First-principles data

We ran r²SCAN+rVV10 on Sn2P2S6 (P21/c) and found that its r2SCAN phonon thermal conductivity in the a direction at room temperature from Boltzmann transport theory is 0.60 W m-1 K-1, its r2SCAN lattice thermal conductivity κL in the b direction at room temperature from the phonon Boltzmann equation is 0.44 W m-1 K-1, its lattice thermal conductivity κL in the c direction at room temperature from the phonon BTE with the r2SCAN functional is 0.52 W m-1 K-1, its Λ at κ_cum/κL = 0.5 (r2SCAN phonon BTE, 300 K) is 7.5 nm, its lattice contribution to the thermal conductivity at room temperature (directional average, single isotope per element, r2SCAN + BTE) is 0.50 W m-1 K-1 and its 4ph scattering rate Γ_4ph normalised by the total rate for heat-carrying modes at room temperature (BTE with r2SCAN force constants) is 24.4 %. Measurements on Sn2P2S6 (Pc) find a thermal conductivity of 0.5 W/(m K) (single crystal, 298 K, component along Cartesian axis 1).
When Na2ZnGeO4 (Pc) is calculated with r²SCAN+rVV10, the r2SCAN phonon thermal conductivity in the a direction at room temperature from Boltzmann transport theory is 6.63 W m-1 K-1, the r2SCAN lattice thermal conductivity κL in the b direction at room temperature from the phonon Boltzmann equation is 4.97 W m-1 K-1, the lattice thermal conductivity κL in the c direction at room temperature from the phonon BTE with the r2SCAN functional is 7.40 W m-1 K-1, the Λ at κ_cum/κL = 0.5 (r2SCAN phonon BTE, 300 K) is 55.1 nm, the lattice contribution to the thermal conductivity at room temperature (directional average, single isotope per element, r2SCAN + BTE) is 6.43 W m-1 K-1 and the 4ph scattering rate Γ_4ph normalised by the total rate for heat-carrying modes at room temperature (BTE with r2SCAN force constants) is 10.2 %.
We ran r2SCAN meta-GGA on Y2CTe (P63/mmc) (remark: without scattering by electrons; metallic, and in good metals electrons carry most of the heat; the lattice part leaves out scattering by electrons, so may be too high) and found that its r2SCAN phonon thermal conductivity in the a direction at room temperature from Boltzmann transport theory is 5.31 W m-1 K-1, its r2SCAN lattice thermal conductivity κL in the b direction at room temperature from the phonon Boltzmann equation is 5.31 W m-1 K-1, its lattice thermal conductivity κL in the c direction at room temperature from the phonon BTE with the r2SCAN functional is 6.06 W m-1 K-1, its lattice contribution to the thermal conductivity at room temperature (directional average, single isotope per element, r2SCAN + BTE) is 5.66 W m-1 K-1 and its largest principal value of the r2SCAN BTE lattice thermal conductivity tensor at room temperature is 6.06 W m-1 K-1.
When Cu3Se2S (Cmcm) is calculated with r2SCAN meta-GGA (remark: without scattering by electrons; metallic, and in good metals electrons carry most of the heat; the lattice part leaves out scattering by electrons, so may be too high), the r2SCAN phonon thermal conductivity in the a direction at room temperature from Boltzmann transport theory is 3.06 W m-1 K-1, the r2SCAN lattice thermal conductivity κL in the b direction at room temperature from the phonon Boltzmann equation is 2.73 W m-1 K-1, the lattice thermal conductivity κL in the c direction at room temperature from the phonon BTE with the r2SCAN functional is 1.07 W m-1 K-1, the lattice contribution to the thermal conductivity at room temperature (directional average, single isotope per element, r2SCAN + BTE) is 2.30 W m-1 K-1 and the largest principal value of the r2SCAN BTE lattice thermal conductivity tensor at room temperature is 3.06 W m-1 K-1.
We ran r²SCAN+rVV10 on CdZn4Te5 (P3m1) and found that its r2SCAN phonon thermal conductivity in the a direction at room temperature from Boltzmann transport theory is 6.91 W m-1 K-1, its r2SCAN lattice thermal conductivity κL in the b direction at room temperature from the phonon Boltzmann equation is 6.91 W m-1 K-1, its lattice thermal conductivity κL in the c direction at room temperature from the phonon BTE with the r2SCAN functional is 3.95 W m-1 K-1, its Λ at κ_cum/κL = 0.5 (r2SCAN phonon BTE, 300 K) is 88.2 nm, its lattice contribution to the thermal conductivity at room temperature (directional average, single isotope per element, r2SCAN + BTE) is 6.09 W m-1 K-1 and its 4ph scattering rate Γ_4ph normalised by the total rate for heat-carrying modes at room temperature (BTE with r2SCAN force constants) is 23.9 %.
We ran r²SCAN+rVV10 on Sn2SiSe6 (C2/c) and found that its r2SCAN phonon thermal conductivity in the a direction at room temperature from Boltzmann transport theory is 0.63 W m-1 K-1, its r2SCAN lattice thermal conductivity κL in the b direction at room temperature from the phonon Boltzmann equation is 0.38 W m-1 K-1, its lattice thermal conductivity κL in the c direction at room temperature from the phonon BTE with the r2SCAN functional is 0.38 W m-1 K-1, its Λ at κ_cum/κL = 0.5 (r2SCAN phonon BTE, 300 K) is 6.2 nm, its lattice contribution to the thermal conductivity at room temperature (directional average, single isotope per element, r2SCAN + BTE) is 0.47 W m-1 K-1 and its 4ph scattering rate Γ_4ph normalised by the total rate for heat-carrying modes at room temperature (BTE with r2SCAN force constants) is 33.7 %.
When In3AlP4 (P-43m) is calculated with r2SCAN meta-GGA, the r2SCAN phonon thermal conductivity in the a direction at room temperature from Boltzmann transport theory is 37.94 W m-1 K-1, the r2SCAN lattice thermal conductivity κL in the b direction at room temperature from the phonon Boltzmann equation is 37.94 W m-1 K-1, the lattice thermal conductivity κL in the c direction at room temperature from the phonon BTE with the r2SCAN functional is 37.94 W m-1 K-1, the Λ at κ_cum/κL = 0.5 (r2SCAN phonon BTE, 300 K) is 420.8 nm, the lattice contribution to the thermal conductivity at room temperature (directional average, single isotope per element, r2SCAN + BTE) is 38.20 W m-1 K-1 and the 4ph scattering rate Γ_4ph normalised by the total rate for heat-carrying modes at room temperature (BTE with r2SCAN force constants) is 17.3 %.
We ran r²SCAN+rVV10 on sphalerite-type cadmium telluride and found that its r2SCAN phonon thermal conductivity in the a direction at room temperature from Boltzmann transport theory is 5.41 W m-1 K-1, its r2SCAN lattice thermal conductivity κL in the b direction at room temperature from the phonon Boltzmann equation is 5.41 W m-1 K-1, its lattice thermal conductivity κL in the c direction at room temperature from the phonon BTE with the r2SCAN functional is 5.41 W m-1 K-1, its Λ at κ_cum/κL = 0.5 (r2SCAN phonon BTE, 300 K) is 150.0 nm, its lattice contribution to the thermal conductivity at room temperature (directional average, single isotope per element, r2SCAN + BTE) is 5.53 W m-1 K-1 and its 4ph scattering rate Γ_4ph normalised by the total rate for heat-carrying modes at room temperature (BTE with r2SCAN force constants) is 36.0 %. In the lab, CdTe (F-43m) shows a thermal conductivity of 6.28 W/(m K) and a thermal conductivity of 6.28 W/(m K) (zincblende, approximate).
When aragonite-type lanthanum borate is calculated with r2SCAN meta-GGA, the r2SCAN phonon thermal conductivity in the a direction at room temperature from Boltzmann transport theory is 4.04 W m-1 K-1, the r2SCAN lattice thermal conductivity κL in the b direction at room temperature from the phonon Boltzmann equation is 4.09 W m-1 K-1, the lattice thermal conductivity κL in the c direction at room temperature from the phonon BTE with the r2SCAN functional is 4.15 W m-1 K-1, the Λ at κ_cum/κL = 0.5 (r2SCAN phonon BTE, 300 K) is 16.8 nm, the lattice contribution to the thermal conductivity at room temperature (directional average, single isotope per element, r2SCAN + BTE) is 4.49 W m-1 K-1 and the 4ph scattering rate Γ_4ph normalised by the total rate for heat-carrying modes at room temperature (BTE with r2SCAN force constants) is 6.5 %.
We ran r2SCAN meta-GGA on MgHgCd2S4 (I-42m) and found that its r2SCAN phonon thermal conductivity in the a direction at room temperature from Boltzmann transport theory is 2.50 W m-1 K-1, its r2SCAN lattice thermal conductivity κL in the b direction at room temperature from the phonon Boltzmann equation is 2.50 W m-1 K-1, its lattice thermal conductivity κL in the c direction at room temperature from the phonon BTE with the r2SCAN functional is 1.97 W m-1 K-1, its Λ at κ_cum/κL = 0.5 (r2SCAN phonon BTE, 300 K) is 63.6 nm, its lattice contribution to the thermal conductivity at room temperature (directional average, single isotope per element, r2SCAN + BTE) is 2.36 W m-1 K-1 and its 4ph scattering rate Γ_4ph normalised by the total rate for heat-carrying modes at room temperature (BTE with r2SCAN force constants) is 31.6 %.
When Ca2HoTaO6 (P21/c) is calculated with r2SCAN meta-GGA, the r2SCAN phonon thermal conductivity in the a direction at room temperature from Boltzmann transport theory is 3.04 W m-1 K-1, the r2SCAN lattice thermal conductivity κL in the b direction at room temperature from the phonon Boltzmann equation is 2.97 W m-1 K-1, the lattice thermal conductivity κL in the c direction at room temperature from the phonon BTE with the r2SCAN functional is 3.15 W m-1 K-1, the Λ at κ_cum/κL = 0.5 (r2SCAN phonon BTE, 300 K) is 25.9 nm, the lattice contribution to the thermal conductivity at room temperature (directional average, single isotope per element, r2SCAN + BTE) is 3.13 W m-1 K-1 and the 4ph scattering rate Γ_4ph normalised by the total rate for heat-carrying modes at room temperature (BTE with r2SCAN force constants) is 14.1 %.
We ran r2SCAN meta-GGA on Y3RuO6 (R-3) (remark: without scattering by spins) and found that its r2SCAN phonon thermal conductivity in the a direction at room temperature from Boltzmann transport theory is 8.34 W m-1 K-1, its r2SCAN lattice thermal conductivity κL in the b direction at room temperature from the phonon Boltzmann equation is 8.34 W m-1 K-1, its lattice thermal conductivity κL in the c direction at room temperature from the phonon BTE with the r2SCAN functional is 6.23 W m-1 K-1, its lattice contribution to the thermal conductivity at room temperature (directional average, single isotope per element, r2SCAN + BTE) is 7.66 W m-1 K-1 and its largest principal value of the r2SCAN BTE lattice thermal conductivity tensor at room temperature is 8.34 W m-1 K-1.
We ran r2SCAN meta-GGA on Sr3Ga2N4 (Pnna) and found that its r2SCAN phonon thermal conductivity in the a direction at room temperature from Boltzmann transport theory is 2.68 W m-1 K-1, its r2SCAN lattice thermal conductivity κL in the b direction at room temperature from the phonon Boltzmann equation is 3.14 W m-1 K-1, its lattice thermal conductivity κL in the c direction at room temperature from the phonon BTE with the r2SCAN functional is 2.21 W m-1 K-1, its Λ at κ_cum/κL = 0.5 (r2SCAN phonon BTE, 300 K) is 24.0 nm, its lattice contribution to the thermal conductivity at room temperature (directional average, single isotope per element, r2SCAN + BTE) is 2.70 W m-1 K-1 and its 4ph scattering rate Γ_4ph normalised by the total rate for heat-carrying modes at room temperature (BTE with r2SCAN force constants) is 5.6 %.
When zinc-blende cadmium selenide is calculated with r²SCAN+rVV10, the r2SCAN phonon thermal conductivity in the a direction at room temperature from Boltzmann transport theory is 7.09 W m-1 K-1, the r2SCAN lattice thermal conductivity κL in the b direction at room temperature from the phonon Boltzmann equation is 7.09 W m-1 K-1, the lattice thermal conductivity κL in the c direction at room temperature from the phonon BTE with the r2SCAN functional is 7.09 W m-1 K-1, the Λ at κ_cum/κL = 0.5 (r2SCAN phonon BTE, 300 K) is 140.9 nm, the lattice contribution to the thermal conductivity at room temperature (directional average, single isotope per element, r2SCAN + BTE) is 7.33 W m-1 K-1 and the 4ph scattering rate Γ_4ph normalised by the total rate for heat-carrying modes at room temperature (BTE with r2SCAN force constants) is 41.8 %. In the lab, CdSe (hexagonal, P63mc) shows a thermal conductivity of 6.9 W/(m K) (single crystal, along c). In the lab, CdSe (hexagonal, point group 6mm, P63mc) shows a thermal conductivity of 6.2 W/(m K) (single crystal, in the basal plane, 293 K).
When CaMg14ZnO16 (I4/mmm) is calculated with r2SCAN meta-GGA, the r2SCAN phonon thermal conductivity in the a direction at room temperature from Boltzmann transport theory is 17.11 W m-1 K-1, the r2SCAN lattice thermal conductivity κL in the b direction at room temperature from the phonon Boltzmann equation is 17.11 W m-1 K-1, the lattice thermal conductivity κL in the c direction at room temperature from the phonon BTE with the r2SCAN functional is 17.29 W m-1 K-1, the Λ at κ_cum/κL = 0.5 (r2SCAN phonon BTE, 300 K) is 136.8 nm, the lattice contribution to the thermal conductivity at room temperature (directional average, single isotope per element, r2SCAN + BTE) is 17.66 W m-1 K-1 and the 4ph scattering rate Γ_4ph normalised by the total rate for heat-carrying modes at room temperature (BTE with r2SCAN force constants) is 6.8 %.
We ran r2SCAN meta-GGA on BaSm2O4 (Pnma) and found that its r2SCAN phonon thermal conductivity in the a direction at room temperature from Boltzmann transport theory is 2.91 W m-1 K-1, its r2SCAN lattice thermal conductivity κL in the b direction at room temperature from the phonon Boltzmann equation is 6.24 W m-1 K-1, its lattice thermal conductivity κL in the c direction at room temperature from the phonon BTE with the r2SCAN functional is 2.61 W m-1 K-1, its Λ at κ_cum/κL = 0.5 (r2SCAN phonon BTE, 300 K) is 24.0 nm, its lattice contribution to the thermal conductivity at room temperature (directional average, single isotope per element, r2SCAN + BTE) is 3.96 W m-1 K-1 and its 4ph scattering rate Γ_4ph normalised by the total rate for heat-carrying modes at room temperature (BTE with r2SCAN force constants) is 7.4 %.
We ran r2SCAN meta-GGA on lakargiite (calcium zirconate) and found that its r2SCAN phonon thermal conductivity in the a direction at room temperature from Boltzmann transport theory is 3.96 W m-1 K-1, its r2SCAN lattice thermal conductivity κL in the b direction at room temperature from the phonon Boltzmann equation is 4.65 W m-1 K-1, its lattice thermal conductivity κL in the c direction at room temperature from the phonon BTE with the r2SCAN functional is 4.43 W m-1 K-1, its Λ at κ_cum/κL = 0.5 (r2SCAN phonon BTE, 300 K) is 24.0 nm, its lattice contribution to the thermal conductivity at room temperature (directional average, single isotope per element, r2SCAN + BTE) is 4.38 W m-1 K-1 and its 4ph scattering rate Γ_4ph normalised by the total rate for heat-carrying modes at room temperature (BTE with r2SCAN force constants) is 15.0 %. As measured, CaZrO3 (Pnma) has a thermal conductivity of 4.6 W/(m K) (commercial dielectric ceramic grade).
When Ga2Te5 (digallium pentatelluride) (I4/m) is calculated with r²SCAN+rVV10, the r2SCAN phonon thermal conductivity in the a direction at room temperature from Boltzmann transport theory is 2.54 W m-1 K-1, the r2SCAN lattice thermal conductivity κL in the b direction at room temperature from the phonon Boltzmann equation is 2.54 W m-1 K-1, the lattice thermal conductivity κL in the c direction at room temperature from the phonon BTE with the r2SCAN functional is 4.27 W m-1 K-1, the Λ at κ_cum/κL = 0.5 (r2SCAN phonon BTE, 300 K) is 55.8 nm, the lattice contribution to the thermal conductivity at room temperature (directional average, single isotope per element, r2SCAN + BTE) is 3.17 W m-1 K-1 and the 4ph scattering rate Γ_4ph normalised by the total rate for heat-carrying modes at room temperature (BTE with r2SCAN force constants) is 7.3 %.
When Li2BaGeTe4 (I-42m) is calculated with r2SCAN meta-GGA, the r2SCAN phonon thermal conductivity in the a direction at room temperature from Boltzmann transport theory is 1.81 W m-1 K-1, the r2SCAN lattice thermal conductivity κL in the b direction at room temperature from the phonon Boltzmann equation is 1.81 W m-1 K-1, the lattice thermal conductivity κL in the c direction at room temperature from the phonon BTE with the r2SCAN functional is 1.37 W m-1 K-1, the Λ at κ_cum/κL = 0.5 (r2SCAN phonon BTE, 300 K) is 18.6 nm, the lattice contribution to the thermal conductivity at room temperature (directional average, single isotope per element, r2SCAN + BTE) is 1.70 W m-1 K-1 and the 4ph scattering rate Γ_4ph normalised by the total rate for heat-carrying modes at room temperature (BTE with r2SCAN force constants) is 10.8 %.
We ran r2SCAN meta-GGA on Ra2Ge (Fm-3m) (remark: without scattering by electrons; metallic, and in good metals electrons carry most of the heat; the lattice part leaves out scattering by electrons, so may be too high) and found that its r2SCAN phonon thermal conductivity in the a direction at room temperature from Boltzmann transport theory is 2.21 W m-1 K-1, its r2SCAN lattice thermal conductivity κL in the b direction at room temperature from the phonon Boltzmann equation is 2.21 W m-1 K-1, its lattice thermal conductivity κL in the c direction at room temperature from the phonon BTE with the r2SCAN functional is 2.21 W m-1 K-1, its lattice contribution to the thermal conductivity at room temperature (directional average, single isotope per element, r2SCAN + BTE) is 2.21 W m-1 K-1 and its largest principal value of the r2SCAN BTE lattice thermal conductivity tensor at room temperature is 2.21 W m-1 K-1.
We ran r2SCAN meta-GGA on Gd3As2Te (P-3m1) (remark: without scattering by electrons or spins; metallic, and in good metals electrons carry most of the heat; the lattice part leaves out scattering by electrons, so may be too high) and found that its r2SCAN phonon thermal conductivity in the a direction at room temperature from Boltzmann transport theory is 11.88 W m-1 K-1, its r2SCAN lattice thermal conductivity κL in the b direction at room temperature from the phonon Boltzmann equation is 11.88 W m-1 K-1, its lattice thermal conductivity κL in the c direction at room temperature from the phonon BTE with the r2SCAN functional is 11.05 W m-1 K-1, its lattice contribution to the thermal conductivity at room temperature (directional average, single isotope per element, r2SCAN + BTE) is 12.14 W m-1 K-1 and its largest principal value of the r2SCAN BTE lattice thermal conductivity tensor at room temperature is 11.88 W m-1 K-1.
We ran r²SCAN+rVV10 on Hg2SnSe4 (I-4) and found that its r2SCAN phonon thermal conductivity in the a direction at room temperature from Boltzmann transport theory is 1.08 W m-1 K-1, its r2SCAN lattice thermal conductivity κL in the b direction at room temperature from the phonon Boltzmann equation is 1.08 W m-1 K-1, its lattice thermal conductivity κL in the c direction at room temperature from the phonon BTE with the r2SCAN functional is 0.79 W m-1 K-1, its Λ at κ_cum/κL = 0.5 (r2SCAN phonon BTE, 300 K) is 41.2 nm, its lattice contribution to the thermal conductivity at room temperature (directional average, single isotope per element, r2SCAN + BTE) is 0.99 W m-1 K-1 and its 4ph scattering rate Γ_4ph normalised by the total rate for heat-carrying modes at room temperature (BTE with r2SCAN force constants) is 21.3 %.
We ran r2SCAN meta-GGA on cubic spinel cadmium indate and found that its r2SCAN phonon thermal conductivity in the a direction at room temperature from Boltzmann transport theory is 16.51 W m-1 K-1, its r2SCAN lattice thermal conductivity κL in the b direction at room temperature from the phonon Boltzmann equation is 16.51 W m-1 K-1, its lattice thermal conductivity κL in the c direction at room temperature from the phonon BTE with the r2SCAN functional is 16.51 W m-1 K-1, its Λ at κ_cum/κL = 0.5 (r2SCAN phonon BTE, 300 K) is 165.3 nm, its lattice contribution to the thermal conductivity at room temperature (directional average, single isotope per element, r2SCAN + BTE) is 16.64 W m-1 K-1 and its 4ph scattering rate Γ_4ph normalised by the total rate for heat-carrying modes at room temperature (BTE with r2SCAN force constants) is 5.0 %.
When half-Heusler lithium zinc arsenide is calculated with r²SCAN+rVV10, the r2SCAN phonon thermal conductivity in the a direction at room temperature from Boltzmann transport theory is 7.30 W m-1 K-1, the r2SCAN lattice thermal conductivity κL in the b direction at room temperature from the phonon Boltzmann equation is 7.30 W m-1 K-1, the lattice thermal conductivity κL in the c direction at room temperature from the phonon BTE with the r2SCAN functional is 7.30 W m-1 K-1, the Λ at κ_cum/κL = 0.5 (r2SCAN phonon BTE, 300 K) is 26.7 nm, the lattice contribution to the thermal conductivity at room temperature (directional average, single isotope per element, r2SCAN + BTE) is 7.51 W m-1 K-1 and the 4ph scattering rate Γ_4ph normalised by the total rate for heat-carrying modes at room temperature (BTE with r2SCAN force constants) is 8.4 %.